According to r²SCAN+rVV10, the reaction Hf-O + HF → Hf-F + H-O of one molecule with one Hf-O bond in amorphous-phase Hf2Si2O5N2 (at one 2.23 Å bond picked as typical, with the attacked Hf bonded to 3 O and 2 N, and the leaving O to 1 Si and 2 Hf at angles of 117° and 129° to the bond, before the molecule comes) (remark: a learned potential made the glass) has an atoms-in-molecules (AIM) charge on the Hf undergoing attack of 2.42 e and a net atomic charge of the leaving O from Bader analysis of -1.52 e.
At the r²SCAN+rVV10 level, the reaction Hf-O + NH3 → Hf-NH2 + H-O of one molecule with one Hf-O bond in amorphous HfSiO4 (at one 1.97 Å bond picked for a low transition state and for a low product, with the attacked Hf bonded to 6 O, and the leaving O to 2 Hf at an angle of 107° to the bond, at the transition state) (remark: a learned potential made the glass; other bonds change too; the attacked bond doesn't fully break) shows an atoms-in-molecules (AIM) charge on the Hf undergoing attack of 2.65 e, a net atomic charge of the leaving O from Bader analysis of -1.28 e, a Bader charge of the nitrogen from the molecule of -1.41 e and a QTAIM charge of the transferred H atom of 0.59 e.